r2SCAN+rVV10 run on Nb(111)/w-Al0.67Sc0.33N(0001)/Nb(111) capacitor in short circuit, 8 cation planes thick, ordered alloy with zigzag chains of the rarer cation, bcc Nb strained to fit the film, abrupt single-domain model, at the interface that the polarization points away from (remark: not checked against measurements; the electrode is strained by up to 5.3%) finished: areal density of contacts from the film's Sc to the electrode's Nb = 13.3 per nm², shortest length of contacts from the film's Sc to the electrode's Nb = 2.68 Å, mean length of contacts from the film's Sc to the electrode's Nb = 3.39 Å